Calculated properties

We ran DFT-r2SCAN on Pt_Al at the (110) APB in Al1 Ni1 (#221) (R = 1/2[1-11], after in-plane sliding away from the ideal structure) and found that its Bader charge on Pt at the site closest to the fault plane is -1.78 e, its nearest-neighbour distance of Pt at the site closest to the fault plane is 2.575 Å, its Bader charge of Pt far from the fault is -1.49 e, its shortest interatomic distance to Pt at a site far from the fault is 2.603 Å and its ΔV_rel at a site remote from the fault plane is 2.8 Å^3.